DFT results

1. interstitial H near the interface of Al2O3 on 4H-SiC(0001), 0.4 Å into the amorphous Al2O3 from interface 2, the C face, (000-1), of 4H-SiC against Al2O3, bonded to 1 C at charge +1, bonded to 1 C at charge -1: HSE06 (remark: one site in one model; the H stays a proton, with its electrons on the stack's own atoms) spin-only total magnetic moment of the supercell, charge state 0 1 μ_B, shortest bond length of the H atom, to O, charge state 0 0.981 Å, Q(H) from IAO analysis, charge state 0 0.36 e, maximum Hirshfeld spin moment on a single atom (C), charge state 0 0.52 μ_B
2. Si on Hf's site near the interface of Hf0.5Zr0.5O2/SiO2 on Si(001), 0.8 Å into the amorphous SiO2 from interface 2, the first interface of SiO2 with Hf0.5Zr0.5O2, at a site bonded to 5 O: HSE06 (remark: one site in one model) spin-only total magnetic moment of the supercell, charge state -1 1 μ_B, shortest bond length of the Si atom, to O, charge state -1 1.699 Å, Q(Si) from IAO analysis, charge state -1 1.33 e, maximum Hirshfeld spin moment on a single atom (Si), charge state -1 0.63 μ_B
3. V_O near the interface of orthorhombic HfO2 with its (100) face on amorphous SiO2, 1.9 Å from interface 1 in a-SiO2, coordinated by 2 Si: HSE06 (remark: one site in one model) spin-only total magnetic moment of the supercell, charge state 0 0.00 μ_B, shortest distance between Si atoms on opposite sides of the vacancy, charge state 0 2.39 Å
4. V_O near the a-HfO2/a-In2O3 interface, layer: amorphous In2O3, distance from interface 1: 0.6 Å, bonded atoms: 1 Hf + 2 In: HSE06 (remark: one site in one model) spin-only total magnetic moment of the supercell, charge state +1 1 μ_B, shortest distance between In atoms on opposite sides of the vacancy, charge state +1 3.22 Å, maximum Hirshfeld spin moment on a single atom (In), charge state +1 0.31 μ_B